First-principles data

When tetragonal ordered Si0.5Ge0.5 (P4_322) (uniaxial strain ε = +1.2% along [001]) is calculated with PBEsol, the volume is 21.4 Å³ per atom.
When tetragonal hafnium niobium antimonide Hf2NbSb (P4/mmm) is calculated with r²SCAN, the volume is 20.6 Å³ per atom.
When LiHg2BSe4 (I-4) (-3% biaxial strain in the (001) plane) is calculated with WC, the volume is 22.2 Å³ per atom.
We ran LDA on rhombohedral ordered Mg0.6Hg0.4Te (R3m) (at 1 GPa) and found that its volume is 32.2 Å³ per atom.